tetragonal Si5C3Ge2 [I-4m2], +0.8% equibiaxial strain in (001); SevenNet-l3i5 (machine-learned potential) (remark: doubtful: it relaxed to a cell whose proportions differ from the given one's by over 8%); energy relative to the unstrained structure 0.644 meV atom⁻¹; average of the two in-plane principal stresses (tension taken as positive) 0.906 GPa
Hf2SnSiO8 [I-4m2], +2% biaxial strain in the (001) plane; LDA; lattice parameter along the a axis 6.764 Å; c 6.246 Å; crystal density 7.343 g/cc; mean nearest-neighbour (NN) spacing 1.838 Å; minimum first-shell distance around Hf 2.071 Å; (001) out-of-plane strain -1.222 %
HfMo2N3 [P63/mmc]; SevenNet-l3i5 (machine-learned potential); bulk elastic modulus 184 GPa
monoclinic Pb2STe [C2/m]; GGA-PBE; average volume per atom 31.2 Å3/atom
tetragonal ScGaAl2N4 [P-42m], at 15 gigapascals; GGA-PBEsol; lattice parameter along the a axis 4.399 Å; c 4.465 Å; crystal density 4.317 g/cc; mean nearest-neighbour (NN) spacing 1.891 Å; minimum first-shell distance around N 1.866 Å; first-shell N bond distance (max.) 2.008 Å
monoclinic InCuO [C2/m]; GGA-PBEsol; average volume per atom 16.4 Å3/atom
hexagonal MgS [P63mc]; HSE06; calculated bandgap 4.57 eV
SbCoO2S [Pmm2]; GGA-PBEsol (remark: not the ground state); magnetization M 0.47 μ_B/atom